Simulation summary

wet-etch step in which aqueous OH⁻ breaks the Si-O bond of the SiO₂ cluster model Si(OH)₂F-OSiH₃, 1 further explicit water, etchant at 1 mol/L, associative path
functional: LC-ωPBE-D3(BJ)/SMD//B3LYP-D4
remark: this method missed its lab check; the change with temperature is unreliable; with so few waters the separated reactants lie too high, so the etchant seems too reactive
lg(k/s⁻¹) per bond from Eyring theory at 80 °C and c(etchant) = 1 mol/L: 5.3

HF-assisted H₂O₂ oxidation of the Si-Si bond of the Si model cluster Si(OH)₃-SiH₃ in aqueous solution, nonconcerted oxidation, 3 additional explicit H₂O, 1 M preformed etchant complex
functional: PBE0-D3(BJ)/SMD//B3LYP-D4
remark: this method missed its lab check; the change with temperature is unreliable
per-bond log10 TST rate (rate in s⁻¹) for 1 M preassociated etchant at T = 80 °C: -0.5

Si–Si bond scission by H₂F₃⁻ in water for the silicon model cluster Si(OH)₃–SiH₃, extra explicit waters: 3, etchant: 1 M, mechanism: associative
functional: DLPNO-CCSD(T)/CBS//B3LYP-D4 plus ωB97M-V/SMD solvation
remark: this method missed its lab check; the change with temperature is unreliable
lg(k/s⁻¹) per bond from Eyring theory at 80 °C and c(etchant) = 1 mol/L: 2.8

the aqueous cleavage of the Ge-Si bond of Ge(OH)2F-SiH3 (a cluster model of SiGe) by HF, 3 further explicit waters, etchant at 1 mol/L, associative path
functional: PBE0-D3(BJ)/SMD//B3LYP-D4
remark: this method missed its lab check; the change with temperature is unreliable; ωB97M-V's barriers for Ge and SiGe are far above those from measured etch rates
lg(k/s⁻¹) per bond from Eyring theory at 80 °C and c(etchant) = 1 mol/L: -16.4

the aqueous cleavage of the Si-F bond of Si(OSiH3)2(OH)-F (a cluster model of fluorinated SiO2) by water (helped by HF), 3 further explicit waters, etchant at 1 mol/L, associative path
functional: r2SCAN-D4/SMD//B3LYP-D4
remark: this method missed its lab check; the change with temperature is unreliable
lg(k/s⁻¹) per bond from Eyring theory at 80 °C and c(etchant) = 1 mol/L: 1.0

wet-etch step in which aqueous OH⁻ breaks the In-As bond of the InAs cluster model In(OH)₂(H₂O)-AsH₂, 3 additional explicit water molecules, 1 M etchant, hydrolysis
functional: DLPNO-CCSD(T)/CBS//B3LYP-D4 plus ωB97M-V/SMD solvation
remark: this method missed its lab check; the change with temperature is unreliable; the metal has fewer neighbors than in many solids, so may react far more easily than its film; the metal may hold too few waters; ωB97M-V's barriers on metals are below measured ones
lg(k/s⁻¹) per bond from Eyring theory at 80 °C and c(etchant) = 1 mol/L: -4.0

the aqueous cleavage of the Si-Si bond of SiH3-SiH3 (a cluster model of silicon) by F⁻ with NH4⁺, 3 further explicit waters, etchant at 1 mol/L, its parts already together, associative path
functional: DLPNO-CCSD(T)/CBS//B3LYP-D4 plus ωB97M-V/SMD solvation
remark: this method missed its lab check; the change with temperature is unreliable; rough, as its top isn't a saddle
per-bond log10 TST rate (rate in s⁻¹) for 1 M preassociated etchant at T = 80 °C: -3.3

wet-etch step in which aqueous OH⁻ breaks the Si-N bond of the SiCN cluster model Si(CH₂SiH₃)(OH)₂-NHSiH₃, extra explicit waters: 3, etchant: 1 M, mechanism: associative
functional: LC-ωPBE-D3(BJ)/SMD//B3LYP-D4
remark: this method missed its lab check; the change with temperature is unreliable; ωB97M-V's Si-N barriers are far below those from measured etch rates
lg(k/s⁻¹) per bond from Eyring theory at 80 °C and c(etchant) = 1 mol/L: 1.0

aqueous cleavage of the B-N bond of B(OH)2-NHBH2 (a cluster model of boron nitride) by HF, extra explicit waters: 3, etchant: 1 M, mechanism: associative
functional: DLPNO-CCSD(T)/CBS//B3LYP-D4 plus ωB97M-V/SMD solvation
remark: this method missed its lab check; the change with temperature is unreliable
lg(k/s⁻¹) per bond from Eyring theory at 80 °C and c(etchant) = 1 mol/L: 0.5

Si-N bond breaking by H2O, with assistance from H₃PO₄, in the water-solvated Si(OH)₃-NHCH₃ cluster model of SiCN, extra explicit waters: 3, etchant: 1 M, mechanism: associative
functional: LC-ωPBE-D3(BJ)/SMD//B3LYP-D4
remark: this method missed its lab check; the change with temperature is unreliable; ωB97M-V's Si-N barriers are far below those from measured etch rates
lg(k/s⁻¹) per bond from Eyring theory at 80 °C and c(etchant) = 1 mol/L: 6.2
lg(k/s⁻¹) per bond from Eyring theory at 160 °C and c(etchant) = 1 mol/L: 7.6

the aqueous cleavage of the Si-O bond of Si(OH)F2-OH by acid hydrolysis with H3O⁺, 3 further explicit waters, etchant at 1 mol/L, associative path
functional: DLPNO-CCSD(T)/CBS//B3LYP-D4 plus ωB97M-V/SMD solvation
remark: this method missed its lab check; the change with temperature is unreliable; probably too high, as the hydronium must stay beside the bond
lg(k/s⁻¹) per bond from Eyring theory at 80 °C and c(etchant) = 1 mol/L: 1.8
lg(k/s⁻¹) per bond from Eyring theory at 160 °C and c(etchant) = 1 mol/L: 2.0

Si-O bond-breaking step in wet etching of low-k SiCOH (modeled by the Si(CH₃)₃-OSiH₃ cluster) by aqueous HF₂⁻, extra explicit waters: 3, etchant: 1 M, mechanism: associative
functional: DLPNO-CCSD(T)/CBS//B3LYP-D4 plus ωB97M-V/SMD solvation
remark: this method missed its lab check; the change with temperature is unreliable
lg(k/s⁻¹) per bond from Eyring theory at 80 °C and c(etchant) = 1 mol/L: -1.4

Si-F cleavage reaction between the OH⁻ anion and halogen-etched silicon in aqueous media (cluster model: Si(SiH₃)₃-F), extra explicit waters: 4, etchant: 1 M, mechanism: associative
functional: PBE0-D3(BJ)/SMD//B3LYP-D4
remark: this method missed its lab check; the change with temperature is unreliable
lg(k/s⁻¹) per bond from Eyring theory at 80 °C and c(etchant) = 1 mol/L: 8.6

aqueous cleavage of the Hf-O bond of Hf(OH)3-OZr(OH)3 (a cluster model of doped or mixed HfO2) by HF with H3O⁺, 3 extra explicit H2O, [preassociated etchant] = 1 M, via initial coordination of the entering group to the metal
functional: ωB97M-V/C-PCM//B3LYP-D4
remark: this method missed its lab check; the change with temperature is unreliable; another path, with a much lower barrier, may be taken instead; the metal has fewer neighbors than in many solids, so may react far more easily than its film; the metal may hold too few waters; ωB97M-V's barriers on metals are below measured ones; forms with a further bridge, which can be much lower, were left out
per-bond log10 TST rate (rate in s⁻¹) for 1 M preassociated etchant at T = 80 °C: -0.6

the aqueous oxidation of the Si-Si bond of Si(OH)3-SiH3 (a cluster model of silicon) by HO2⁻, 2 further explicit waters, etchant at 1 mol/L, multistep oxidation
functional: r2SCAN-D4/SMD//B3LYP-D4
remark: this method missed its lab check; the change with temperature is unreliable
lg(k/s⁻¹) per bond from Eyring theory at 80 °C and c(etchant) = 1 mol/L: 8.7

aqueous cleavage of the Sn-O bond of Sn(OH)3-OZn(OH)(H2O)2 (a cluster model of an oxide of In, Ga, Zn or Sn, such as IGZO or ITO) by HCl, 3 extra explicit H2O, [preassociated etchant] = 1 M, via initial coordination of the entering group to the metal
functional: r2SCAN-D4/SMD//B3LYP-D4
remark: this method missed its lab check; the change with temperature is unreliable; the metal has fewer neighbors than in many solids, so may react far more easily than its film; the metal may hold too few waters; ωB97M-V's barriers on metals are below measured ones; forms with a further bridge, which can be much lower, were left out
per-bond log10 TST rate (rate in s⁻¹) for 1 M preassociated etchant at T = 80 °C: 3.6

the aqueous cleavage of the Si-N bond of Si(NH2)F2-NHSiH3 (a cluster model of silicon nitride) by OH⁻, 3 further explicit waters, etchant at 1 mol/L, associative path
functional: r2SCAN-D4/SMD//B3LYP-D4
remark: this method missed its lab check; the change with temperature is unreliable; ωB97M-V's Si-N barriers are far below those from measured etch rates
lg(k/s⁻¹) per bond from Eyring theory at 80 °C and c(etchant) = 1 mol/L: 5.4

the aqueous cleavage of the Si-N bond of Si(NH2)3-NH2 (a cluster model of silicon nitride) by water (helped by F⁻), 3 further explicit waters, etchant at 1 mol/L, associative path
functional: PBE0-D3(BJ)/SMD//B3LYP-D4
remark: this method missed its lab check; the change with temperature is unreliable; ωB97M-V's Si-N barriers are far below those from measured etch rates
lg(k/s⁻¹) per bond from Eyring theory at 80 °C and c(etchant) = 1 mol/L: -1.9

aqueous cleavage of the Si-O bond of Si(OH)2-O in the ring Si(OH)2O(Si(OH)2O) (a cluster model of strained SiO2) by H3PO4, extra explicit waters: 3, etchant: 1 M, mechanism: associative
functional: PBE0-D3(BJ)/SMD//B3LYP-D4
remark: this method missed its lab check; the change with temperature is unreliable
lg(k/s⁻¹) per bond from Eyring theory at 80 °C and c(etchant) = 1 mol/L: 9.2
lg(k/s⁻¹) per bond from Eyring theory at 160 °C and c(etchant) = 1 mol/L: 8.1

aqueous oxidation of the Ge-Ge bond of GeH(SiH3)2-GeH3 (a cluster model of SiGe) by HO2⁻, with 3 extra water molecules treated explicitly, 1 mol L⁻¹ etchant, oxidation via a multistep mechanism
functional: r2SCAN-D4/SMD//B3LYP-D4
remark: this method missed its lab check; the change with temperature is unreliable; ωB97M-V's barriers for Ge and SiGe are far above those from measured etch rates
lg(k/s⁻¹) per bond from Eyring theory at 80 °C and c(etchant) = 1 mol/L: -1.7

scission of the germanium–oxygen bond in Ge(OH)₂F-OSiH₃ (a molecular model for the oxide of SiGe) by H₃PO₄ in water, extra explicit waters: 3, etchant: 1 M, mechanism: associative
functional: PBE0-D3(BJ)/SMD//B3LYP-D4
remark: this method missed its lab check; the change with temperature is unreliable
lg(k/s⁻¹) per bond from Eyring theory at 80 °C and c(etchant) = 1 mol/L: 4.9
lg(k/s⁻¹) per bond from Eyring theory at 160 °C and c(etchant) = 1 mol/L: 4.3

the aqueous cleavage of the Ge-O bond of Ge(OH)3-OGe(OH)3 (a cluster model of GeO2) by acetic acid, 3 further explicit waters, etchant at 1 mol/L, associative path
functional: r2SCAN-D4/SMD//B3LYP-D4
remark: this method missed its lab check; the change with temperature is unreliable
lg(k/s⁻¹) per bond from Eyring theory at 80 °C and c(etchant) = 1 mol/L: 5.8

aqueous oxidation of the Si-Si bond of Si(SiH3)(CH3)(OH)-SiH3 (a cluster model of silicon with carbon) by peracetic acid, with 3 extra water molecules treated explicitly, 1 mol L⁻¹ etchant, oxidation via a multistep mechanism
functional: LC-ωPBE-D3(BJ)/SMD//B3LYP-D4
remark: this method missed its lab check; the change with temperature is unreliable
lg(k/s⁻¹) per bond from Eyring theory at 80 °C and c(etchant) = 1 mol/L: -4.4

aqueous cleavage of the Si-H bond of Si(SiH3)(PH2)(OH)-H (a cluster model of silicon with phosphorus) by OH⁻, extra explicit waters: 3, etchant: 1 M, mechanism: associative
functional: PBE0-D3(BJ)/SMD//B3LYP-D4
remark: this method missed its lab check; the change with temperature is unreliable
lg(k/s⁻¹) per bond from Eyring theory at 80 °C and c(etchant) = 1 mol/L: 3.8

Si-Si oxidation in the SiH₂(SiH₃)-SiH₃ silicon cluster model by Br₂(aq), single-step oxidation in 1 M etchant, 3 extra water molecules treated explicitly
functional: r2SCAN-D4/SMD//B3LYP-D4
remark: this method missed its lab check; the change with temperature is unreliable; a lower path may exist
lg(k/s⁻¹) per bond from Eyring theory at 80 °C and c(etchant) = 1 mol/L: 3.9

Ge-H bond cleavage in Ge(SiH₃)₃-H (SiGe cluster model) by aqueous OH⁻, direct reaction in 1 M etchant without forming an adduct, 3 extra explicit solvent waters
functional: ωB97M-V/C-PCM//B3LYP-D4
remark: this method missed its lab check; the change with temperature is unreliable; ωB97M-V's barriers for Ge and SiGe are far above those from measured etch rates
lg(k/s⁻¹) per bond from Eyring theory at 80 °C and c(etchant) = 1 mol/L: -7.4

the aqueous cleavage of the Si-Si bond of Si(OH)3-SiH3 (a cluster model of silicon) by HF with H3O⁺, 3 further explicit waters, etchant at 1 mol/L, its parts already together, associative path
functional: r2SCAN-D4/SMD//B3LYP-D4
remark: this method missed its lab check; the change with temperature is unreliable
per-bond log10 TST rate (rate in s⁻¹) for 1 M preassociated etchant at T = 80 °C: -3.3

Si-N bond breaking by HF + H₃O⁺ (aqueous, SiO_xN_y cluster model Si(NHSiH₃)(OSiH₃)(OH)-NHSiH₃), microsolvated by 3 additional H2O, c(preassociated etchant) = 1 mol/L, associative path
functional: LC-ωPBE-D3(BJ)/SMD//B3LYP-D4
remark: this method missed its lab check; the change with temperature is unreliable; ωB97M-V's Si-N barriers are far below those from measured etch rates
per-bond log10 TST rate (rate in s⁻¹) for 1 M preassociated etchant at T = 80 °C: 6.4

aqueous-phase scission of the Si-O linkage by HF in the Si(CH₃)₃-OH cluster representing a low-κ SiCOH dielectric, direct reaction in 1 M etchant without forming an adduct, 3 extra explicit solvent waters
functional: r2SCAN-D4/SMD//B3LYP-D4
remark: this method missed its lab check; the change with temperature is unreliable
lg(k/s⁻¹) per bond from Eyring theory at 80 °C and c(etchant) = 1 mol/L: -2.8

aqueous cleavage of the Ge-Ge bond of Ge(OGeH3)3-GeH3 (a cluster model of germanium under its native oxide) by OH⁻, extra explicit waters: 3, etchant: 1 M, mechanism: associative
functional: r2SCAN-D4/SMD//B3LYP-D4
remark: this method missed its lab check; the change with temperature is unreliable; ωB97M-V's barriers for Ge and SiGe are far above those from measured etch rates
lg(k/s⁻¹) per bond from Eyring theory at 80 °C and c(etchant) = 1 mol/L: 0.6

aqueous-phase Si–N bond rupture by H₃PO₄ at a corner Si(NH₂)-NH linkage (silicon nitride modelled as a Si₄(NH)₆ cage with H on its other corners), direct reaction in 1 M etchant without forming an adduct, 3 extra explicit solvent waters
functional: r2SCAN-D4/SMD//B3LYP-D4
remark: this method missed its lab check; the change with temperature is unreliable; ωB97M-V's Si-N barriers are far below those from measured etch rates
lg(k/s⁻¹) per bond from Eyring theory at 80 °C and c(etchant) = 1 mol/L: 9.5
lg(k/s⁻¹) per bond from Eyring theory at 160 °C and c(etchant) = 1 mol/L: 8.9

aqueous cleavage of the Si-Cl bond of Si(SiH3)3-Cl (a cluster model of silicon after a halogen's etch) by HO2⁻ (keeping its O-O bond), extra explicit waters: 3, etchant: 1 M, mechanism: associative
functional: r2SCAN-D4/SMD//B3LYP-D4
remark: this method missed its lab check; the change with temperature is unreliable; rough, as its top isn't a saddle
lg(k/s⁻¹) per bond from Eyring theory at 80 °C and c(etchant) = 1 mol/L: 6.0